First-principles data

SG4 predicts that a (110)-oriented intermetallic CaLa3Pt2 surface (Pmc21) (8.6 Å film) has a work function of 2.49 eV.
SOGGA gives lanthanum bismuth sulfide (La2BiS) (R-3m) a density of states within about 0.2 eV of the Fermi level of 0.505 states/eV per atom and a mean Fermi velocity of 4.500 10⁵ m/s.
PBEsol predicts that a neutral Sn-on-Se antisite (next to 3 Ge and 3 Sn) in Sn3Ge4Se2Te5 (Cm) (42-atom cell, from the pure elements) has a formation energy of 1.45 eV.
LDA gives Bi substituting for As in Cu3AsSSe3 (Cm) (1 in 4) a density of states within about 0.4 eV of the Fermi level of 0.441 states/eV per atom.
GFN1-xTB (tight binding) gives W4SiSe7 (C2/m) (middle pair) a calculated gap between filled and empty levels of 0.000 eV.
r2SCAN gives K2NiF4-type K2CoF4 (I4/mmm) a density of states within about 0.2 eV of the Fermi level of 0.567 states/eV per atom, a spin polarisation near the Fermi level of -100 % and a largest spin moment on one atom of 2.747 μB.
PBEsol gives the (100) surface of CdZn2O3 (I-4m2) (6.6 Å film) a surface energy of 0.92 J/m2.
MACE-MPA-0 (machine-learned potential) gives intermetallic V2CuGa (P21/m) a formation energy of -0.09 eV/atom.
r2SCAN gives a (110)-oriented intermetallic LaYAgZn surface (F-43m) (12.9 Å film) a density of states within about 0.2 eV of the Fermi level of 0.897 states/eV per atom.
r2SCAN+rVV10 predicts that O substituting for S (site 1 of 2) in Sc6Ge2PS3 (P-1) (1 in 9) has a substitution energy of -0.35 eV.
PBEsol predicts that B-site O (6-fold site) in ruthenium boride (Ru2B3) (P63/mmc) (1 in 24) has a substitution energy of 2.18 eV.
WC gives the (10-10) surface of AgGa3Al (P63mc) (7.7 Å film) (remark: doubtful: it includes the strain energy of another functional's geometry) a surface energy of 0.80 J/m2.